First-principles data

gas-phase dissociative electron attachment e⁻ + SnMe3(vinyl) → SnMe2(vinyl)⁻ + CH3
functional: PBE0-D3(BJ)//ωB97X-D3(BJ)
remark: not checked against measurements
Eth (thermochemical, 0 K): 1.26 eV

a-SiO₂ with OH:Si = 1:6 (Si₃₆O₇₅H₆ cell), reaction Si-OH + NH3 → Si-NH2 + H2O of one molecule with one Si-OH bond, for cleavage of one typical Si–O bond of length 1.61 Å, Si center bound to 4 O, departing O bound to 1 H and 1 Si, Si–O–H angle 125°
functional: PBE0-D3(BJ) on r²SCAN+rVV10 geometries
remark: not checked against measurements; the glass is a bond-switching model
energy of the unreacted molecule adjacent to the bond vs. the isolated molecule and guest-free glass: -0.11 eV

short-circuited Au(001)/BaTiO₃(001)/Au(001) capacitor with a tetragonal P4mm film, 17 cation planes thick, ending in BaO, fcc Au strained to fit the film, abrupt single-domain model
functional: RPBE on r²SCAN+rVV10 geometries
remark: not checked against measurements
out-of-plane electric field in the film (negative when opposite to the polarization): -1.5 MV/cm

Mg-Zr co-doped wurtzite AlN with 4.17% Mg and 4.17% Zr on the cation sites, zero pressure, one Al₄₄Mg₂Zr₂N₄₈ SQS
functional: r²SCAN
remark: the same calculation in r2SCAN+rVV10 missed its lab check
electromechanical coupling coefficient k_t²: 8.4 %

free-standing 1T-PtSe₂ monolayer with O at the Se site
functional: dielectric-dependent range-separated hybrid r²SCAN
remark: such values missed their lab check
acceptor ionization energy (0/1-): 2.36 eV
trap depth Ec − Et (0/1-): 0.11 eV
vacuum-referenced (0/-1) charge transition level: -4.08 eV

HfO₂ with the monoclinic P21/c structure and 6.25% cationic substitution by Si, polar-phase (001) in-plane lattice, ε∥ = -1%, this phase in its lowest-energy epitaxial orientation, single quasirandom Hf₃₀Si₂O₆₄ supercell
functional: LDA
remark: not checked against measurements; the monoclinic phase is strongly distorted
pseudocubic lattice parameter, shortest axis: 4.899 Å
intermediate pseudocubic lattice parameter: 5.155 Å
longest edge of the pseudocubic cell: 5.312 Å

gas-phase reaction SiMe3(NEt2) → SiMe3 + NEt2
functional: a collision-limit estimate on r²SCAN-D4//PBE0-D3(BJ)
remark: not checked against measurements
maximum possible log10 k∞ at 200 °C, k∞ in s⁻¹: -19.5
maximum possible log10 k∞ at 300 °C, k∞ in s⁻¹: -12.6
maximum possible log10 k∞ at 400 °C, k∞ in s⁻¹: -7.9

the gas-phase dissociative electron attachment e⁻ + MoOS2 → MoS2⁻ + O
functional: PBE0-D3(BJ)//ωB97X-D3(BJ)
remark: not checked against measurements
Eth (thermochemical, 0 K): 3.02 eV

1,3-CHD* → cyclo[CCHCH₂CH₂CHCH]* + H* on the Co(0001) surface, chd: 1,3-cyclohexadiene
functional: harmonic transition-state theory on rev-vdW-DF2
remark: this method missed its lab check on barriers
log₁₀ of the forward rate constant kf (s⁻¹) at 200 °C: 7.7
log₁₀ of the forward rate constant kf (s⁻¹) at 300 °C: 8.7
log₁₀ of the forward rate constant kf (s⁻¹) at 400 °C: 9.4
lg(k_rev/s⁻¹) at 300 °C, site-normalised, unit coverages: 9.5
log10 of the reaction probability per gas-surface collision at 300 °C: 0.0

*CO₂ → *CO + *O over Pt(111)
functional: RPBE//rev-vdW-DF2
ETS relative to the gas-phase reactant: 1.77 eV

neutral Cs atom interacting with a neutral Hf atom in vacuum, putative electronic ground state
functional: scalar-relativistic r²SCAN
E_HOMO at R = 0.4 Å: -4.16 eV
E_HOMO at R = 0.45 Å: -4.47 eV
E_HOMO at R = 0.5 Å: -4.89 eV
E_HOMO at R = 0.6 Å: -4.39 eV
E_HOMO at R = 0.7 Å: -2.03 eV
E_HOMO at R = 0.8 Å: -2.90 eV

bare Mo(110), reaction HfCpCl3 → C5H4Cl3Hf* + H* (by C-H scission; HfCpCl3 = trichloro(cyclopentadienyl)hafnium), 1.12 nm² cell, gas at 10 Pa
functional: transition-state theory on rev-vdW-DF2//r²SCAN+rVV10
remark: this method missed its lab check on sticking probabilities; a lower path may exist; assumes that the H is carried off; other bonds change too; the adsorbed molecule has a nearly broken bond; with estimated vibrations
common logarithm of the net per-site reaction rate in s⁻¹ at 150 °C, competition from other reactions ignored: 4.1
common logarithm of the net per-site reaction rate in s⁻¹ at 250 °C, competition from other reactions ignored: 4.1
common logarithm of the net per-site reaction rate in s⁻¹ at 350 °C, competition from other reactions ignored: 4.1
common logarithm of the net per-site reaction rate in s⁻¹ at 450 °C, competition from other reactions ignored: 4.0

free-standing (111) slab of polar orthorhombic (Pca21) HfO₂ with 5 cation layers, polar direction c, strained -1.5% along both in-plane directions, no surface passivation
functional: r²SCAN+rVV10
remark: not checked against measurements; includes the effect of the field from its faces' net charge
surface excess energy per unit area, averaged over both sides and referenced to the equally strained crystal: 1.709 J m⁻²
relative energy (unstrained monoclinic P21/c bulk taken as zero): 530.4 meV per cation

reaction AlH3(N(CH3)3)* → AlH3* + N(CH3)3* on Ir(111) precovered with 11.6 Al per nm², surface cell area 1.03 nm²
functional: harmonic transition-state theory on r²SCAN+rVV10//rev-vdW-DF2
remark: the same calculation in rev-vdW-DF2 missed its lab check on clean surfaces' barriers; the surface itself rearranges; an adsorbed state may be short-lived; the barrier may be too high, as the path starts above the reactants' lowest state; the saddle has no imaginary mode on a rigid slab; the search may have missed a lower arrangement of the layer; may be too fast, as any rise to the separated fragments isn't counted
log₁₀ of the forward rate constant kf (s⁻¹) at 200 °C: 9.6
log₁₀ of the forward rate constant kf (s⁻¹) at 300 °C: 10.1
log₁₀ of the forward rate constant kf (s⁻¹) at 400 °C: 10.5

pseudomorphic Zn on Al(111)
functional: rev-vdW-DF2
remark: the same calculation in r2SCAN+rVV10 missed its lab check on wetting
differential formation energy per atom of monolayer 1, unstrained bulk metal reference (wetting if negative): -0.03 eV
energy change per atom on transferring metal from its unstrained bulk to monolayer 2: 0.03 eV
energy change per atom on transferring metal from its unstrained bulk to monolayer 3: 0.01 eV
energy per unit area to cover the bare substrate with one monolayer taken from the bulk metal: -0.07 J m⁻²
Eb per atom at 1 ML vs. free atoms (positive = bound): 1.14 eV
first-monolayer subsurface energy relative to the surface overlayer, per atom (negative if burial is favoured): 0.07 eV

low-density a-InGaZnO₄ model with ρ = 4.75 g·cm⁻³, O atom (bonded to 1 In, 1 Ga and 1 Zn; 3.95 Å from the defect) at an O vacancy (charge +2; the missing O was bonded to 3 In; nearest metals In at 2.4 Å, In at 2.6 Å, In at 2.9 Å, Zn at 3.1 Å and In at 4.0 Å)
functional: LAK on r²SCAN geometries
remark: such values missed their lab check; a learned potential made the glass
¹⁷O quadrupole coupling constant (C_Q): 5.49 MHz

Si, substitutional palladium dopant, charge +1, spin 1/2, about C3v symmetry, nucleus: Pd with 4 Si at 2.38 to 2.40 Å, part of the defect, 2.4 Å from the atom with the most spin
functional: DD-PBE0 on HSE06 geometries
site spin magnetisation (Voronoi-cell integration): 0.173 electrons

SiIOC(CH₃)(CHC(CH₃)(O))* → SiOC(CH₃)(CHC(CH₃)(O))* + I* on the Ru/Si-terminated (110) surface of CsCl-type RuSi
functional: harmonic transition-state theory on r²SCAN+rVV10//rev-vdW-DF2
remark: the same calculation in rev-vdW-DF2 missed its lab check on barriers
log₁₀ of the forward rate constant kf (s⁻¹) at 200 °C: 5.8
log₁₀ of the forward rate constant kf (s⁻¹) at 300 °C: 6.8
log₁₀ of the forward rate constant kf (s⁻¹) at 400 °C: 7.5
lg(k_rev/s⁻¹) at 300 °C, site-normalised, unit coverages: 6.0

(Ga, Mo) co-doped rutile TiO₂ with 2 Ga and 1 Mo on Ti sites in 8 formula units, stress-free orthorhombic cell (Imm2), most stable ordering examined
functional: r²SCAN+rVV10
remark: not checked against measurements
maximum O displacement from the ideal position: 0.05 Å

the reaction Al(N(CH3)2)2(Me-amd)* → Al(N(CH3)2)(Me-amd)* + N(CH3)2* on Al/Co-terminated CoAl(110), Me-amd: N,N'-dimethylacetamidinate
functional: harmonic transition-state theory on RPBE//rev-vdW-DF2
remark: the program warned about an electronic state; a lower path, on which other bonds change too, may exist; the reactant is unbound in this method, so this means little
log₁₀ of the forward rate constant kf (s⁻¹) at 200 °C: 5.1
log₁₀ of the forward rate constant kf (s⁻¹) at 300 °C: 6.3
log₁₀ of the forward rate constant kf (s⁻¹) at 400 °C: 7.2

CH₂OH(ads) → CH₂(ads) + OH(ads) on ScSi(010) (Sc/Si termination, cell axes c < a < b)
functional: harmonic transition-state theory on optB88-vdW//rev-vdW-DF2
remark: the same calculation in rev-vdW-DF2 missed its lab check on barriers; the program warned about an electronic state
lg(k_rev/s⁻¹) at 300 °C, site-normalised, unit coverages: -2.9

gaseous ZnCl(Me-amd), name: chloro(N,N'-dimethylacetamidinato)zinc
functional: B2GP-PLYP-D3(BJ)//ωB97X-D3(BJ)
remark: not checked against measurements
VIE: 8.11 eV
AIE: 7.90 eV
adiabatic electron affinity Eea: 0.07 eV
anion vertical electron detachment energy (VEDE): 1.25 eV

aq. HO₂⁻ oxidation of Si(OH)₃-SiH₃ (Si-Si bond, Si cluster model), explicit solvation by 4 extra waters, 1 molar etchant, oxidation in more than one elementary step
functional: ωB97M-V/SMD//B3LYP-D4
remark: this method missed its lab check
ΔG of the reactant complex vs. separated reactants (25 °C): -15.8 kJ/mol
ΔG‡(TS1) vs. separated reactants (Si–O formation, 25 °C): 21.8 kJ/mol
Gibbs free energy change for forming the intermediate adduct from the separated reactants at 25 °C: -4.5 kJ/mol
relative Gibbs energy of TS2 at 25 °C (forming Si-O, breaking Si-Si and O-O, transferring H, separated reactants = 0): 26.2 kJ/mol
ΔGPC relative to isolated reactants (T = 25 °C): -567.3 kJ/mol

monoclinic Ga₂O₃, cobalt-on-gallium substitution, charge -1, spin 3/2, on the Ga site with 6 O at a mean 2.00 Å, about Cs symmetry, nucleus: Ga with 6 O at 1.89 to 2.12 Å, 3.02 Å from the atom with the most spin, mean of 2 alike
functional: HSE
⁶⁹Ga quadrupole coupling constant: -7.72 MHz
asymmetry of the EFG tensor: 0.25
site spin magnetisation (Voronoi-cell integration): 0.000 electrons
net s-electron spin within the atom's projector augmented-wave sphere: -0.001 electrons